formula & space group & case & method & remark & result \\
\hline
gaseous AsMe & - & name: methylarsenic & ωB97M-V//ωB97X-D3(BJ) & not checked against measurements & IE_v 8.56 eV; VEA 0.65 eV; adiabatic electron affinity 0.72 eV; vertical detachment energy of the anion 0.72 eV \\
greenockite (cadmium sulfide) & - & $\mathrm{Mo_{i}}$ & r2SCAN+rVV10 & this charge state isn't settled & shortest Mo–S bond length, q = +2 2.62 Å \\
BeO & P63mc & slip by 1/3[1-100] on (0001), in the glide set, under 2% tensile biaxial strain in the plane & DFT-r2SCAN & not checked against measurements & unstable stacking fault energy γ$_{usf}$ with relaxation only normal to the slip plane 1476 mJ/m²; fractional slip displacement at the energy maximum, relaxed only along the plane normal 0.5; ideal shear strength (atoms relaxed only normal to the slip plane) 29.33 GPa; generalised stacking fault energy at complete slip, with relaxation restricted to the normal direction 99.6 mJ/m² \\
gas-phase reaction Si(OiPr)4 + NH3 → Si(NH2)(OiPr)3 + iPrOH & - & - & ωB97M-V//PBE0-D3(BJ) & not checked against measurements; the barrier from the reactants' complex may be much higher & single-step enthalpy barrier at 298 K from separated reactants 120.8 kJ/mol; Gibbs free energy of activation at 298 K and 1 bar (one step, relative to separated reactants) 171 kJ/mol; Gibbs free energy of activation at 500 K and 1 bar (one step, relative to separated reactants) 204 kJ/mol; Gibbs free energy of activation at 700 K and 1 bar (one step, relative to separated reactants) 236 kJ/mol \\
Rh$_3$La$_2$Si$_5$ & Ibam & at the r2SCAN equilibrium geometry, lattice constants ordered c < a < b & r2SCAN + spin-orbit coupling & - & ρ₀λ product along a (constant mean free path approximation) 36.7 ×10⁻¹⁶ Ω m²; ρλ along the b axis at constant λ 26.1 ×10⁻¹⁶ Ω m²; ρλ along the c axis at constant λ 20.2 ×10⁻¹⁶ Ω m²; ρ×λ figure of merit (constant mean free path, from the isotropic average of the conductivity tensor) 26.0 ×10⁻¹⁶ Ω m² \\
bare (110) face of NiAl & - & surface Ni atom (bonded to 6 Al and 4 Ni, and to Ta of the adsorbate; 0.1 Å below the adsorbate-free surface's top heavy atom) beside intact adsorbed TaCl5, adsorbed at an areal density of 1.08/nm² & r2SCAN+rVV10 & - & shortest Ni–Al bond length 2.44 Å; Ni-Al bond length (max) 2.50 Å; Ni-Ni bond length (min) 2.79 Å; maximum bond distance r$_{max}$(Ni–Ni) 2.91 Å; bond length between surface Ni and adsorbate Ta 2.41 Å \\
non-crystalline In-Ga oxide of metal composition In:Ga = 1:1 & - & 36 In atoms, no defects, quench #4 & HSE06 on r2SCAN geometries & such values missed their lab check, which had only other elements; a learned potential made the glass & site-averaged absolute value of C_Q for ¹¹⁵In (all In sites) 228 MHz; ⟨abs(C_Q)⟩ of ¹¹⁵In over the 16 sites with 5 In–O bonds each 238 MHz; ⟨abs(C_Q)⟩ of ¹¹⁵In over the 15 sites with 6 In–O bonds each 215 MHz; ⟨abs(C_Q)⟩ of ¹¹⁵In over the 3 sites with 7 In–O bonds each 169 MHz \\
wurtzite AlN with Zn on 16.7% of the cation sites and Hf on 16.7% of the cation sites & - & (0001) film at +1% biaxial strain, one quasi-random Al32Zn8Hf8N48 cell & DFT (LDA) & not checked against measurements & longitudinal acoustic velocity along c (open circuit) 7.27 km s⁻¹ \\